K2ZnSnTe4 [I-42m], (100) surface by r2SCAN+rVV10 → γ_surf 0.32 J/m2
(011) monoclinic CoNi₃Si₄ surface [Pm, no. 6], spin-restricted by PBEsol → γ_surf 1.98 J/m2
(010) orthorhombic K₂Cu₂ZrTe₄ surface [Fmm2, no. 42] by r2SCAN+rVV10 → γ_surf 0.29 J/m2
(001) triclinic Mg₃Al₄Ir(HPO₄)₄(PO₄)₄·8H₂O surface [P1, no. 1] by r2SCAN (remark: may be polar) → γ_surf 0.65 J/m2
(11-3) low-temperature monoclinic BaBiO₃ surface [P2₁/c, no. 14] by r2SCAN → γ_surf 0.68 J/m2
(201) orthorhombic CuMgInTe₃ surface [C222₁, no. 20] by r2SCAN+rVV10 → γ_surf 0.54 J/m2
(01-11) trigonal Zr₂C surface [P-3m1, no. 164] by r2SCAN → γ_surf 1.87 J/m2
(100) cubic YHf₃Ir₂ surface [Fd-3m, no. 227] by r2SCAN → γ_surf 1.72 J/m2
TmAgMo2O8 [P4/nnc], (101) surface by r2SCAN → γ_surf 0.45 J/m2
LaMgNi2 [Pmma], (001) surface, no spin by r2SCAN → γ_surf 0.68 J/m2
(110) orthorhombic TmNiSi₂ surface [Cmcm, no. 63], spin-restricted by r2SCAN → γ_surf 1.60 J/m2
(10-12) hexagonal Hf₆ZrTi surface [P-6m2, no. 187] by r2SCAN → γ_surf 2.06 J/m2
(100) monoclinic Lu₁₆O₁₆TeSe₇ surface [C2/m, no. 12] by r2SCAN → γ_surf 0.90 J/m2
(001) orthorhombic Lu₃Ni₂Ga₄ surface [Pnma, no. 62], spin-restricted by r2SCAN → γ_surf 1.46 J/m2
(210) cubic In₄AsP₃ surface [P-43m, no. 215] by r2SCAN → γ_surf 0.90 J/m2
(001) tetragonal MgCdZn₂S₄ surface [I-42m, no. 121] by r2SCAN → γ_surf 0.70 J/m2